{"compound": "CrGe2S3", "space_group": "Immm", "method": "PBEsol", "DOS within ~0.4 eV of E_F [states/eV per atom]": 0.276, "spin polarization near the Fermi level [%]": 90.38, "maximum local spin moment [Bohr magnetons]": 3.503}
{"compound": "Tl4Al4P4SbAs3", "space_group": "P3m1", "method": "PBE", "excess enthalpy over a mechanical mixture of P3m1 TlAlPAs and P3m1 TlAlPSb [meV atom⁻¹]": 5.351}